With LDA, we obtain for the point defect S_P (next to 4 Ga) in InGa2P2As in P3m1, no. 156 (substitution level 1/8) (remark: doubtful) a total magnetization of the cell of 0.002 Bohr magnetons and a maximum local spin moment of 0.000 Bohr magnetons.
Calculations on a free-standing 2D crystal of Sb8Se6Te3S3 with PBE (remark: doubtful: it includes the strain energy of another functional's geometry) yield a mixing enthalpy ΔH_mix with respect to Sb4Se3Te3 and Sb4Se3S3 in the same 2D structure of 7.958 meV atom⁻¹.
With r2SCAN, we obtain for a neutral O vacancy in NaSbO2 in C2/c (32-atom cell, from the pure elements) a formation energy of 3.97 eV.
As measured, SiO2 (amorphous) has an electron affinity of 0.9 eV (300 K, approximate). Calculations on the (0001) surface of α-quartz SiO2 in P3121 (7.3 Å film) with LDA yield a CBM depth below vacuum of 4.78 eV.
Calculations on the (11-20) surface of WCo in P-6m2 (6.7 Å film) with PBEsol yield a near-Fermi-level density of states (DOS, window half-width ≈ 0.2 eV) of 1.468 states/eV per atom, a spin polarisation of the electronic states near the Fermi level of -18.59 % and a maximum local spin moment of 0.687 Bohr magnetons.
With r2SCAN+D3(BJ)-ATM, we obtain for Ti substituting for Y (site 1 of 2) in Y2InGaAl2N6 in P1 (16.7% Ti) a total magnetization of the cell of 0.926 Bohr magnetons and a maximum local spin moment of 0.413 Bohr magnetons.
Calculations on the neutral point defect Va_Pt (6-fold site) in NiPt3Si4 in I4mm, no. 107 (cell size N_atoms = 32) with r2SCAN yield a near-Fermi-level density of states (DOS, window half-width ≈ 0.4 eV) of 0.246 states/eV per atom.
With r2SCAN, we obtain for VMoC in I-4m2, no. 119 an E_form of -0.26 eV per atom.
With PBEsol, we obtain for the neutral point defect Va_Ti in titanium monophosphide in Fm-3m, no. 225 (cell size N_atoms = 32) a near-Fermi-level density of states (DOS, window half-width ≈ 0.4 eV) of 0.565 states/eV per atom.
With PBEsol, we obtain for a (0001)-oriented MgAl2 surface in P-3m1, no. 164 (7.2 Å thick layer) a near-Fermi-level density of states (DOS, window half-width ≈ 0.2 eV) of 0.604 states/eV per atom.
With r2SCAN, we obtain for a (11-20)-oriented CdGa4As4S surface in R3m, no. 160 (6.0 Å thick layer) an average nearest-neighbor distance ⟨dNN⟩ of 2.412 Å, a slab thickness between the outermost nuclei of 4.499 Å and a smallest interatomic separation of 2.230 Å.
With PBEsol, we obtain for the point defect Ti_Si in tribarium silicate in I4/mcm, no. 140 (substitution level 1/4) a lattice constant a of 7.222 Å, a cell length c of 11.37 Å, an average bond length at the dopant site (4 nearest neighbors) of 1.801 Å and a change in cell volume per atom of 1.384 %.
Calculations on the point defect C_N (site 1 of 6) in In2AlN3 in P3m1, no. 156 (5.56% C doping) with PBE (remark: doubtful) yield a total magnetization of the cell of 0.999 Bohr magnetons.
With PET-OMat-S (machine-learned potential), we obtain for Ru2PtNi2Al5 in P4/mmm, no. 123 a C44 of 97.88 GPa, a ν (Hill average) of 0.298, an isotropic aggregate VP of 5.890 km s⁻¹, a transverse wave speed cT in a polycrystalline solid of 3.158 km s⁻¹ and an elastic Debye temperature θD of 443.8 K.
With PBEsol, we obtain for HfZrGe2O8 in I-4, no. 82 a volume of 10.3 A^3/atom.
With PBEsol+D3(BJ), we obtain for a free-standing 2D crystal of In2TeSe in R3m, no. 160 (2 monolayers) (remark: doubtful) a CBM depth below vacuum of 4.35 eV.
Calculations on the point defect P_O in bismuth oxytelluride in I4/mmm, no. 139 (10% P doping) with PBEsol (remark: doubtful) yield a near-Fermi-level density of states (DOS, window half-width ≈ 0.4 eV) of 0.190 states/eV per atom.
Calculations on Li2MnCoP2 in P-4m2, no. 115 with PBE yield a lattice constant a of 3.706 Å, a cell length c of 5.882 Å, a mass density of 3.900 g/cm3, an average nearest-neighbor distance ⟨dNN⟩ of 2.354 Å and a Mn–neighbour distance averaged over the 4 closest atoms of 2.224 Å.
With LDA, we obtain for a sheet of SnSSe in P3m1 (1 layer) a cleavage energy of 0.19 J/m².
With optB88-vdW, we obtain for the point defect Pb_Sb in Bi3SbSeTe5 in P1, no. 1 (substitution level 1/4) (remark: doubtful: it includes the strain energy of another functional's geometry) a substitution energy E_sub of -0.24 eV.
With PBEsol, we obtain for a (11-20)-oriented Ga2CS surface in R3m, no. 160 (7.0 Å thick layer) a CBM depth below vacuum of 4.13 eV.
Calculations on the (010) surface of TiMoSi2 in P21/m (6.0 Å film) with PBE yield a WF of 4.18 eV.
Calculations on a sheet of PbGeAs2 in Cm (1 layer) with r2SCAN yield a calculated minimum direct band gap of 0.889 eV.
With PBE, we obtain for PbSnSSe in R3m a C44 of 9.21 GPa, a ν (Hill average) of 0.327, an isotropic aggregate VP of 2.962 km s⁻¹, a transverse wave speed cT in a polycrystalline solid of 1.503 km s⁻¹ and an elastic Debye temperature θD of 166.0 K.
Calculations on a neutral P vacancy in Al2SbP in P-4m2 (32-atom cell, from the pure elements) with revTPSS (remark: doubtful: it includes the strain energy of another functional's geometry) yield a formation energy of 3.79 eV.
With PBE, we obtain for the (001) surface of FeSi-type RuSi in P213 (7.1 Å film) a WF of 4.69 eV.
With rev-vdW-DF2, we obtain for a free-standing 2D crystal of O1-cobalt dioxide (3 monolayers) a net magnetization of 0.27 μB per atom.
With MACE-MPA-0 (machine-learned potential), we obtain for a (010)-oriented TiGeSi surface in Imm2, no. 44 (5.2 Å thick layer) (remark: doubtful) a surface energy γ of 1.34 J/m².
Calculations on a neutral H interstitial in rutile SnO2 in P42/mnm (24-atom cell, O-rich) with MACE-MPA-0+D3(BJ) (machine-learned potential) yield a formation energy of 0.05 eV.
With PBEsol, we obtain for the point defect Hf_Ta (site 2 of 2) in NaLiTa2O6 in R3, no. 146 (substitution level 1/8) a maximum local spin moment of 0.109 Bohr magnetons.
With PBEsol, we obtain for the neutral point defect Va_N (site 3 of 4) in Ta3Nb3C2N4 in Cm, no. 8 (cell size N_atoms = 36) an average outward breathing displacement of the defect's nearest neighbours of 0.004 Å and a displacement d_max of the most displaced host atom of 0.048 Å.
Calculations on a (100)-oriented hafnium titanate surface in C2, no. 5 (7.3 Å thick layer) with HSE06 yield a CBM depth below vacuum of 3.98 eV.